Ga2Fe4O9 in C2/m
functional: r2SCAN meta-GGA
magnetization M: 0.00 Bohr magnetons per atom

Zr2Te5 in Cmcm
functional: r²SCAN+rVV10
mean atomic volume: 27.3 Å^3/atom

Cr2TcO6 in P42/mnm
functional: r²SCAN+U
heat of formation: -2.05 eV/atom

V4KS8 in P-6m2
functional: r2SCAN meta-GGA
bulk elastic modulus: 32 GPa

OsSb2O7 in Cmmm
functional: r²SCAN+rVV10
heat of formation: -1.20 eV/atom

TiMnN2 in P63mc
functional: r²SCAN, by a search for non-collinear orders
total magnetic moment allowing for noncollinear order: 0.00 μB per formula unit

Cr2SbO6 in P42/mnm
functional: r²SCAN+U
magnetization M: 0.56 Bohr magnetons per atom

Al6Co5Mn in Cmmm, (110)-oriented surface
functional: r2SCAN meta-GGA
vacuum work function: 4.20 eV